Calculated properties

Within r2SCAN+rVV10, a single Cl adatom on Ag(100) is found to have a d_min(adatom–Ag) at the lowest-energy adsorption site of 2.73 Å, a height above the topmost atom of the clean surface at the most stable adsorption site of 1.80 Å, a net atomic charge from Bader analysis at the most stable site of -0.58 e and an unsigned Hirshfeld spin moment of the adatom in its ground-state adsorption site of 0.00 μ_B.
A Zn atom (bonded to 4 O; 2.65 Å from the defect) at interstitial H (charge -1; as a hydroxyl; nearest metals Zn at 2.6 Å, Zn at 2.7 Å, Zn at 2.9 Å, Ga at 3.0 Å and In at 3.2 Å) in amorphous indium gallium zinc oxide with an atomic ratio of In:Ga:Zn = 1:3:6 was studied in LAK on r2SCAN geometries (remark: such values missed their lab check; a learned potential made the glass; it may ionize in a larger cell; metals trap two of the electrons, and in HSE06 such forms are almost never as stable as charge +1; the sign means little, as η is near 1), where its ⁶⁷Zn NMR quadrupolar coupling parameter C_Q equals 10.8 MHz.
Within optB88-vdW//rev-vdW-DF2, the reaction SiH3N(CH3)2* → N(CH3)2* + SiH3* on Si-terminated CoSi2(111) precovered with 4.0 (Cp) per nm² (1.49 nm² cell) (remark: the same calculation in rev-vdW-DF2 missed its lab check on clean surfaces' barriers; an adsorbed state may be short-lived; the layer has a lower arrangement that the search missed; the barrier may be too high, as the path starts above the reactants' lowest state; the barrier may be too low, as DFT didn't follow the whole path) is found to have an intrinsic activation energy of the surface step, from the adsorbed reactant of 2.56 eV.
An In atom (bonded to 6 O; 2.56 Å from the defect) at interstitial H (charge -1; as a hydroxyl; nearest metals Zn at 2.5 Å, In at 2.6 Å, In at 2.6 Å, Zn at 2.7 Å and In at 2.9 Å) in amorphous In-Zn oxide (In:Zn = 2:1) was studied in LAK on r2SCAN geometries (remark: such values missed their lab check, which had only other elements; a learned potential made the glass; it may ionize in a larger cell; metals trap two of the electrons, and in HSE06 such forms are almost never as stable as charge +1; includes a lasting rearrangement of the glass), where its ¹¹⁵In quadrupolar coupling constant C_Q equals -124 MHz.
gaseous Ge(SH)4 (name: tetrakis(sulfanyl)germane) was studied in binary-encounter-Bethe (BEB) theory on G0W0 levels//ωB97X-D3(BJ) (remark: not checked against measurements), where its electron-impact TICS at 10 eV equals 0.0563 Å², its electron-impact TICS at 12 eV equals 1.42 Å², its electron-impact TICS at 15 eV equals 4.52 Å², its electron-impact TICS at 20 eV equals 9.66 Å², its electron-impact TICS at 30 eV equals 16.0 Å² and its electron-impact TICS at 50 eV equals 20.1 Å².
Within r2SCAN on rescaled PBEsol geometries, an unsupported 0.8-nm-thick nanosheet with (111) faces, made of nickel (Ni) (Fm-3m) (4-layer slab) is found to have a N(E_F) of 1.04 states/(eV atom).
A Zn atom (bonded to 4 O; 2.47 Å from the defect) at interstitial H (charge +1; as a hydroxyl; nearest metals Zn at 2.5 Å, Zn at 2.5 Å, In at 2.6 Å, Zn at 2.9 Å and Zn at 2.9 Å) in amorphous InZnO_x (In/Zn = 1/1) was studied in r2SCAN (remark: such values missed their lab check; a learned potential made the glass), where its ⁶⁷Zn NMR quadrupolar coupling parameter C_Q equals -25.7 MHz and its electric field gradient asymmetry parameter equals 0.77.
Within DD-r2SCAN, the (Al(Si) + Mg(Si)) complex in beta-silicon nitride (ground-state structure at each charge state q) (remark: the pair may not be bound; not checked against measurements) is found to have a ΔV_rel (q = -2, E_F = E_V) of 14.5 Å³ and a V_rel (q = -2, E_F = CBM) of 10.0 Å³.
Ar(i) in tausonite (STO) (Δμ_i = 0 for all elements, relative to the elemental phases) was studied in rev-vdW-DF2 with HSE06 band edges (remark: a lower state may be missing; not checked against measurements), where its defect formation energy with E_F halfway between the VBM and CBM equals 6.39 eV and its lowest-formation-energy charge state at midgap equals 2 e.
Within r2SCAN on r2SCAN+rVV10 geometries, a surface O atom (bonded to H and Si, and to Ni of the adsorbate; 0.3 Å below the adsorbate-free surface's top heavy atom) beside the adsorbed product of the step O-Ni(C5H5)* + H2S → O-Ni(SH)* + CpH (earlier: NiCp2 binds at O-H and loses Cp as CpH) on α-cristobalite SiO2(101) with 4.9 single silanols per nm² (coverage 0.61 per nm²) (remark: the product may have lower forms) is found to have a ground-state Bader charge of O of -1.40 e and a Bader charge on O in the core-hole state, including the charge of the hole of -0.89 e.
Within r2SCAN, the (W(Hf) + v(Hf)) complex in m-hafnia (N↑ − N↓ equivalent to 2 μB at q = +2 and 1 μB at q = +1) (remark: the same atoms are lower as another defect; the pair isn't bound at some charges; such values missed their lab check) is found to have an effective harmonic phonon energy of the q = +2 potential energy curve in the +2/+1 configuration coordinate diagram of 25 meV, a ΔE_rel at q = +1, initial geometry q = +2 of 1.42 eV, a Huang–Rhys factor in charge state +1, starting from the geometry of charge state +2 of 45, an effective harmonic phonon energy of the q = +1 potential energy curve in the +2/+1 configuration coordinate diagram of 28 meV and a PL FWHM (0 K, electron capture, initial charge +2) of 0.51 eV.
The (Nb(Zr) + Sc(Zr)) complex in monoclinic zirconium dioxide (P2_1/c) (defect charge -1, electron spin 1/2, point symmetry ~C1) was studied in DD-PBE0 on HSE06 geometries, where its integrated spin density summed over all Nb sites equals 0.76 electrons, its integrated spin density summed over all O sites equals 0.19 electrons, its integrated spin density summed over all Sc sites equals 0.00 electrons and its integrated spin density summed over all Zr sites equals 0.05 electrons.
Within HISS, a dangling bond on an O bonded to a single Ge, near the interface of GeO2 on Ge(110) (d = 1.6 Å into a-GeO2 from interface 1, E_F − E_V(Ge) = 0, H2-molecule chemical potential) (remark: one site in one model; a nearby site is lower; a lower state of another sort isn't counted; not checked against measurements) is found to have a formation energy in charge state -1, referenced to the H-passivated site of 2.49 eV.
Within HSE06, Mo(Ti) in rutile (titanium dioxide) (charge +1, spin 1/2, about Cs symmetry, nucleus: O with 1 Mo at 1.96 Å and 2 Ti at 1.97 to 2.01 Å, 1.96 Å from the atom with the most spin, mean of 2 alike) (remark: its structure isn't quite that of the measured centre) is found to have an isotropic part of the ¹⁷O hyperfine tensor of 1.75 MHz, a ¹⁷O anisotropic hfi parameter (A∥ − a)/2 of -7.29 MHz, a ¹⁷O nuclear quadrupole coupling e²Qq/h of -1.73 MHz, an asymmetry parameter η of 0.67, an atomic spin population (Voronoi partitioning) of 0.042 electrons and an integrated p spin density inside the atomic PAW sphere of 0.016 electrons.
Ru/Si-terminated CsCl-type RuSi(110) precovered with 6.2 Cl per nm², with RuF5 adsorbed (slab cell with a surface area of 0.97 nm²) was studied in RPBE//rev-vdW-DF2 (remark: the same calculation in rev-vdW-DF2 missed its lab check on clean surfaces; the surface itself rearranges; an adsorbed state may be short-lived; the search may have missed a lower arrangement of the layer), where its adsorption energy E_ads (negative = bound) equals -0.67 eV and its adsorption energy penalty vs. the clean surface (positive = weaker binding) equals 2.49 eV.
dissociation of adsorbed SiHCl3 into adsorbed SiHCl2 and adsorbed Cl on Ni-terminated δ-Ni2Si(100), axes ordered b < a < c, at a CO precoverage of 5.7 nm⁻² (slab cell with a surface area of 1.05 nm²) was studied in rev-vdW-DF2 (remark: this method missed its lab check on clean surfaces' barriers; the saddle has no imaginary mode on a rigid slab; the layer rearranges into a higher form than its reference, and a lower one may exist; the barrier may be too low, as DFT didn't follow the whole path), where its apparent activation energy relative to the gas-phase reactant equals -0.13 eV and its TS energy shift, covered minus clean surface, gas-referenced equals 1.18 eV.
Mo(In) in c-indium(III) oxide (charge +1, spin 1, on the In site with 6 O at a mean 2.19 Å, about C2 symmetry, nucleus: In with 6 O at 2.17 to 2.26 Å, 3.82 Å from the atom with the most spin, mean of 2 alike) was studied in r2SCAN on HSE06 geometries (remark: the isotropic part lacks core polarization), where its isotropic part of the ¹¹⁵In hyperfine interaction equals 24.1 MHz and its b(¹¹⁵In) (A∥ = a + 2b) equals 0.75 MHz.
Within PBEsol, Mg_4 on NH-terminated TiN(111), NH filling every site of the next N layer (most stable cluster geometry obtained, surface reaction not included) (remark: the same calculation in r2SCAN+rVV10 missed its lab check; an idealized termination) is found to have an energy released per atom when isolated adatoms aggregate into the cluster (positive if exothermic) of 0.01 eV, an energy to remove one atom from the cluster as an isolated adatom of -0.29 eV, an energy per atom above the bulk-metal reference of 0.10 eV, a binding energy per atom relative to free atoms (positive = bound) of 1.62 eV and an E_2 + E_2 − E_N (adsorbed clusters, N the total number of atoms) of -0.28 eV.
the gas-phase ligand exchange Mo((CH3)3CN)2(N(CH3)2)2 + SiH2Cl2 → Mo((CH3)3CN)2(N(CH3)2)Cl + SiH2ClN(CH3)2 was studied in ωB97X-D3(BJ), where its d(Mo-N) for the reacting bond of reactant 1 equals 1.96 Å, its Mayer bond order in reactant 1 of the Mo–N bond involved in the reaction equals 0.81, its Mo partial charge in the first reactant (Hirshfeld scheme) equals 0.76 e, its reacting Si-Cl bond distance in reactant 2 equals 2.04 Å, its MBO of the reacting Si–Cl bond in reactant 2 equals 1.18 and its Hirshfeld charge at the Si center of the second reactant equals 0.35 e.
La on Zr's site next to a vacancy of O in ZrSiO4 (I41/amd) (charge +2, spin 1/2, about C1 symmetry, nucleus: Si with 4 O at 1.60 to 1.65 Å, 1.65 Å from the atom with the most spin) was studied in PBEsol on HSE06 geometries (remark: the defect's images may have set the spin's place), where its atomic spin population (Voronoi partitioning) equals -0.006 electrons.
Within r2SCAN, CaO (Fm-3m) (in tension along [110], other stresses relaxed) (remark: past the first instability in r2SCAN) is found to have a shortest Ca–O bond length at peak stress among bonds present in the unstrained crystal of 2.24 Å and a largest separation of initially neighbouring calcium and oxygen atoms at the highest stress reached of 2.78 Å.
Within r2SCAN+rVV10//rev-vdW-DF2, the SiI3-elimination step cyclo[C(CH2CH3)(SiI3)CHCHCHCH]* → (EtCp)* + SiI3* on a Ni/Si-terminated NiSi(010) slab (cell axes ordered b < a < c) (remark: not checked against measurements; an adsorbate has partly split) is found to have an energy of reaction with all species adsorbed separately of -1.80 eV.
the reaction SiH3CH3* → CH3* + SiH3* on Si-terminated PtSi(011) (axes b < a < c) precovered with 4.4 PF3 per nm² (slab cell with a surface area of 1.58 nm²) was studied in optB88-vdW//rev-vdW-DF2 (remark: the same calculation in rev-vdW-DF2 missed its lab check on clean surfaces' barriers; the layer rearranges into a lower form than its reference; counts from the reactant's rearranged layer; the search may have missed a lower arrangement of the layer), where its intrinsic activation energy of the surface step, from the adsorbed reactant equals 1.35 eV.
Within r2SCAN+rVV10, the ligand transfer F* + Al(CH3)3 → CH3* + AlF(CH3)2, which hands CH3 to a top Al atom (originally bonded to 2 O and 2 F; already with 2 CH3 in place of as many F) on fluorinated α-Al2O3(0001) with 10.2 F/nm² (1.37 nm² slab cell) (remark: other bonds change too; the product has a lower form; the starting surface has a lower form) is found to have a new C–Al bond length in the product of 1.95 Å.